Computed values

Calculations on melt-quenched amorphous Si:H (76 at.% Si and 24 at.% H, mass density 2.240 g cm⁻³) with r²SCAN+rVV10 (remark: a learned potential made the glass) yield a hydrostatic pressure of 4.8 GPa. With r²SCAN+rVV10, we obtain for melt-quenched amorphous SiC0.176 (mass density 2.364 g cm⁻³) (remark: a learned potential made the glass) a hydrostatic pressure of -2.8 GPa. With r²SCAN+rVV10, we obtain for melt-quenched amorphous SiN:H (74 at.% Si, 17 at.% N and 9 at.% H, mass density 2.413 g cm⁻³) (remark: a learned potential made the glass) a hydrostatic pressure of 0.3 GPa. With r²SCAN+rVV10, we obtain for amorphous Si95H5 at 2.312 g/cm³ (remark: a learned potential made the glass) a hydrostatic pressure of 1.5 GPa. Calculations on amorphous Si60N21B11H8 at 2.279 g/cm³ with r²SCAN+rVV10 (remark: a learned potential made the glass; the alloy has partly unmixed) yield a hydrostatic pressure of -1.2 GPa. Calculations on melt-quenched amorphous SiN0.316 (mass density 2.488 g cm⁻³) with r²SCAN+rVV10 (remark: a learned potential made the glass) yield a hydrostatic pressure of -1.4 GPa. With r²SCAN+rVV10, we obtain for melt-quenched amorphous SiNO (atomic ratio Si:N:O = 81:12:7, mass density 2.475 g cm⁻³) (remark: a learned potential made the glass) a hydrostatic pressure of 1.5 GPa. With r²SCAN+rVV10, we obtain for melt-quenched amorphous SiC:H (13 at.% Si, 61 at.% C and 26 at.% H, mass density 2.072 g cm⁻³) (remark: a learned potential made the glass) a hydrostatic pressure of 2.5 GPa. Calculations on melt-quenched amorphous SiC4 (mass density 3.101 g cm⁻³) with r²SCAN+rVV10 (remark: a learned potential made the glass; the glass is under strong stress) yield a hydrostatic pressure of 11.2 GPa. With r²SCAN+rVV10, we obtain for melt-quenched amorphous SiCN:H (43 at.% Si, 9 at.% C, 27 at.% N and 21 at.% H, mass density 2.401 g cm⁻³) (remark: a learned potential made the glass) a hydrostatic pressure of -1.0 GPa. With r²SCAN+rVV10, we obtain for amorphous Si45C23H21N11 at 2.408 g/cm³ (remark: a learned potential made the glass) a hydrostatic pressure of -2.4 GPa. Calculations on melt-quenched amorphous SiC1.053N0.579 (mass density 2.234 g cm⁻³) with r²SCAN+rVV10 (remark: a learned potential made the glass) yield a hydrostatic pressure of -5.0 GPa.